At the binary-encounter-Bethe (BEB) theory on Hartree-Fock orbitals with an ωB97M-V threshold level, gaseous MnCl3 (name: manganese trichloride) (remark: not checked against measurements; its ionization threshold is unsure) shows a total electron-impact ionization cross section at 12 eV of 0.0364 Å².